First-principles data

* Na2RuSbO6 in R-3: r²SCAN highest magnetic moment on any atom 1.41 μ_B, μ_0M 0.00 T, ferromagnetic stabilization energy relative to the lowest competing magnetic order -227 meV per magnetic atom
* KInSn2 in I-42d: HSE06 calculated band gap E_g 0.64 eV